Crystal & System & Functional & Wiberg index of the scissile Si–N bond to the leaving group & net atomic charge of the silicon centre from intrinsic atomic orbitals [e] & net atomic charge of the leaving N from IAO population analysis [e] & Wiberg bond index (WBI) for the new Si-O bond \\
\hline
Int2 of Si-N bond breaking in Si(CH$_3$)$_2$(NH$_2$)-NHSiH$_3$ by H$_3$PO$_4$/H$_3$O⁺ in aqueous solution (cluster model of SiCN) & 3 further explicit waters, etchant at 1 mol/L, its parts already together, associative path; at this point: adduct & ωB97M-V/SMD//B3LYP-D4 & 0.41 & 1.59 & -0.94 & 0.62 \\
the third intermediate in the aqueous cleavage of the Si-N bond of SiF3-NHSiF3 (a cluster model of silicon nitride) by HF & 3 further explicit waters, etchant at 1 mol/L, associative path; at this point: adduct & ωB97M-V/SMD//B3LYP-D4 & 0.37 & 2.00 & -0.99 & 0.43 \\